DFT results

Compound & System & Functional & Remark & Result \\
\hline
4-layer stack of InSe in AbbA BccB CaaC AbbA stacking & stacking read from the bottom up, capitals denote anions, perpendicular displacement field D/ε0, positive from bottom to top, ions clamped, steps taken as upper minus lower vacuum with the bare field's potential drop subtracted & rev-vdW-DF2 & not checked against measurements & electrostatic potential difference at 2 V/nm (above minus below, excluding the applied field's own drop) 5991.4 mV \\
Σ11 (332)[1-10] symmetric tilt grain boundary in rock-salt TiN & - & DFT-r2SCAN & not checked against measurements & interfacial energy of the grain boundary 2.305 J/m2; excess volume divided by interface area, δV 0.46 Å \\
amorphous SiO₂ with 4.1 OH/nm² & reaction O-H* + Hf(MeCp)2Me(OMe) → O-Hf(MeCp)2Me* + MeOH (Hf(MeCp)2Me(OMe) = methoxo(methyl)bis(methylcyclopentadienyl)hafnium) at a full inhibitor layer of butylphosphonic acid (bound by BuPO3H2 + OH* → PC4H10O3* + H2O; 3.4 per nm²), cell footprint 1.45 nm² & r²SCAN+rVV10 & not checked against measurements; one patch of a glass that a learned potential made; the separated products may be too high; the slab has a lower form & energy of the separated products relative to the separated reactants 2.30 eV \\
(001)-oriented polar orthorhombic Hf₀.₅Zr₀.₅O₂ (space group Pca2_1) between short-circuited (110)-oriented platinum electrodes & 8 cation layers thick, ordered alloy, fcc Pt strained to match the film, abrupt interfaces, single domain, polarization relative to cubic fluorite & r²SCAN+rVV10 & this method missed its lab check; the electrode is strained by up to 5.7%; an electrode reconstructed; includes any change in the interface's bonding & electron barrier change ΔΦn upon polarization switching (away from the electrode minus toward it) -0.48 eV; change in electron barrier height on polarisation reversal (away from the electrode minus towards it, rescaled to a thick film) -0.41 eV; λ_eff -0.033 Å \\